Simulation summary

[LAK] As5GaIn4(11-20) surface (No. 160), t_film = 4.2 Å: electron affinity = 3.47 eV
[HSE06] Cd2PbSe4Zn(010) surface (No. 8), t_film = 8.5 Å: electron affinity = 3.51 eV
[r2SCAN] CaCoH6Na(110) surface (No. 216), t_film = 9.8 Å: electron affinity = 2.66 eV
[HSE06] Mg2Zn2S3Te (Cm), (010) surface, 6.0 Å film: electron affinity = 2.96 eV